First-principles data

| Compound | Case | Method | Remark | Bond length O-Hf [Å] | Bond length O-Hf (to the adsorbate) [Å] | Hydrogen-bond length from H to its acceptor (accepted from O) [Å] |
|---|---|---|---|---|---|---|
| hydroxylated monoclinic HfO2(-111), with 2.3 terminal OH and 2.3 bridging OH per nm² | surface O atom (bonded to Hf, and to Hf of the adsorbate; accepting an H bond from O; level with the adsorbate-free surface's top heavy atom) beside the adsorbed product of the step O-Hf(NMe2)3* → O-Hf(NMe2)(NMeCH2)* + HNMe2 (earlier: Hf(NMe2)4 binds at O-H and loses NMe2 as HNMe2), coverage 0.76 per nm² | r2SCAN+rVV10 | the product may have lower forms | 2.04 | 1.92 | 2.02 |